| Formula | System | Theory | Remark | Binding energy (positive if bound) relative to 2 separate atoms of interstitial F 3.2 Å into the amorphous SiO2 (Fermi level at the VBM of GaN) [eV] | Binding energy (positive if bound) relative to 2 separate atoms of interstitial F 3.2 Å into the amorphous SiO2 (Fermi level at mid-gap of GaN) [eV] | Binding energy (positive if bound) relative to 2 separate atoms of interstitial F 3.2 Å into the amorphous SiO2 (Fermi level at the CBM of GaN) [eV] |
|---|---|---|---|---|---|---|
| complex of one oxygen vacancy and 2 fluorine atoms near the interface of SiO₂ on GaN(1-100) | 0.7 angstroms inside the SiO₂ (amorphous) from interface 1 | DFT (r2SCAN) | one site in one model; not checked against measurements | 6.85 | 4.63 | 2.27 |